Computed values

| compound | system | functional | remark | result |
|---|---|---|---|---|
| hydroxylated α-Al₂O₃(0001) termination with 15.3 μ-OH/nm² | F atom (in F4HMoO; bonded to Mo) of the adsorbed product of the step O-MoF5* + H2O → O-MoF4(OH)* + HF (earlier: MoF6 binds at O-H and loses F as HF), coverage 0.73 per nm² | HSE06 ΔSCF on r²SCAN+rVV10 geometries | not checked against measurements; the product may have lower forms; less sure, as electrons probably drifted into a level that the hole pulls down | F 1s core-level shift with respect to Mo-bound F in gaseous MoF₆ -4.37 eV |
| monoclinic gallium oxide | Se incorporated on the O sublattice, threefold (two octahedral Ga neighbors) O site, neutral | DFT (PBEsol) | - | minimum principal value of the onsite force-constant tensor Φ_ii of the selenium atom 11.2 eV/Å²; intermediate principal on-site spring constant k_mid of selenium 12.9 eV/Å²; on-site spring constant k_max of selenium in the direction of greatest stiffness 21.7 eV/Å² |
| B on a Si site at the Σ5 (210)[001] symmetric tilt grain boundary of CaF2-type NiSi₂ | substituting for Si on the boundary plane, one solute atom per 1.30 nm² | r2SCAN meta-GGA | not checked against measurements | ΔE_seg from a substitutional site in bulk NiSi₂ (negative = attractive) -0.39 eV |
| WO₂I₂ adsorbate on W(110) | - | RPBE//rev-vdW-DF2 | the same calculation in rev-vdW-DF2 missed its lab check on binding energies; some starts fell apart, so it may be short-lived | ΔG_ads (harmonic approximation, 200 °C, 10 Pa) -2.01 eV; ΔG_ads (harmonic approximation, 300 °C, 10 Pa) -1.72 eV; ΔG_ads (harmonic approximation, 400 °C, 10 Pa) -1.42 eV |
| [HfF₄(H₂O)₂] in aqueous solution | octahedral, singlet | B3LYP-D4/C-PCM with no outer waters | - | bond distance d(O–H) for the H with the most positive atomic charge 0.972 angstrom; ZPE 141.7 kJ/mol; coordination number of the Hf center 6 |
| indium phosphide | Li incorporated on the In sublattice | DD-RSH-CAM | a further charge may be stable | most positive stable charge state 0.00 e; lowest stable defect charge state -2 e |
| gaseous Rh(Me-amd)2 | name: bis(N,N'-dimethylacetamidinato)rhodium | ωB97M-V without VV10//ωB97X-D3(BJ) | - | molecular dipole moment 0.05 D |
| gaseous BiI2 | name: bismuth diiodide | PBE0-D3(BJ)//ωB97X-D3(BJ) | not checked against measurements | vertical ionisation energy (VIE) 7.64 eV; adiabatic ionisation potential (AIP) 7.70 eV; electron affinity (adiabatic) 2.55 eV |
| amorphous oxide with a metal composition of In:Ga:Zn = 1:2:1 | Ga atom (bonded to 4 O; 3.90 Å from the defect) at an O vacancy (charge +2; the missing O was bonded to 2 Ga and 1 Zn; nearest metals Zn at 2.2 Å, Ga at 2.3 Å, Ga at 2.3 Å, Ga at 3.0 Å and Ga at 3.2 Å) | r2SCAN meta-GGA | not checked against measurements; a learned potential made the glass; without the cell's charged background, about 0.2 eV higher per unit of positive charge; with the core hole its sign may differ | initial-state chemical shift of the Ga 1s binding energy from its mean in the defect-free film 0.15 eV; initial-state chemical shift of the Ga 1s XPS binding energy from the same atom's defect-free value 0.07 eV |
| Mo((CH3)3CN)2(N(CH3)2)2 adsorbed on Mo(110) precovered with 1.7 N(CH3)2 per nm² | 1.75 nm² cell | optB88-vdW//rev-vdW-DF2 | the same calculation in rev-vdW-DF2 missed its lab check on clean surfaces | chemisorption or physisorption energy (negative if bound) -4.25 eV; change in adsorption energy relative to the clean surface (positive = weaker binding) 0.44 eV |
| a-Al₂O₃/(2̄01) β-Ga₂O₃ heterostructure | O atom (bonded to 3 Al at 1.76 to 2.08 Å; 4.8 Å from the defect's centre; 3.5 Å into the amorphous Al2O3 from the interface) at an O vacancy (charge 0; 5.4 Å into the amorphous Al2O3 from the interface) in a stack | PBEsol ΔSCF on HSE06 geometries | atoms' shifts narrowly missed their lab check; one small model of the interface; the glass has partly ordered | O 1s core-level shift relative to the same atom in the defect-free structure -0.07 eV; initial-state contribution to the O 1s core-level shift relative to the same atom without the defect 0.04 eV; final-state (screening) contribution to the O 1s binding energy shift relative to the same atom in the defect-free structure -0.11 eV |
| gaseous BHBr2 | name: dibromoborane | binary-encounter-Bethe (BEB) theory on Hartree-Fock orbitals with an ωB97M-V threshold | not checked against measurements | rate coefficient for ionization by electron impact (Maxwell–Boltzmann distribution, k_BT_e = 2 eV) 2.3e-16 m³/s; rate coefficient for ionization by electron impact (Maxwell–Boltzmann distribution, k_BT_e = 3 eV) 2.1e-15 m³/s; rate coefficient for ionization by electron impact (Maxwell–Boltzmann distribution, k_BT_e = 5 eV) 1.4e-14 m³/s; rate coefficient for ionization by electron impact (Maxwell–Boltzmann distribution, k_BT_e = 10 eV) 7.4e-14 m³/s |